formula & case & method & remark & energy relative to the monoclinic film [meV per formula unit] \\
\hline
polar orthorhombic (Pca21) Hf0.5Zr0.5O2 with Al on 6.25% of the cation sites and compensating vacancies on 1.56% of the O sites & clamped to the polar phase's (111) plane at +3% biaxial strain, in its own lowest orientation, one quasi-random Hf15Zr15Al2O63 cell & HSE06 on r2SCAN+rVV10 geometries & not checked against measurements; the best-oriented polar phase is strongly distorted & 38.1 \\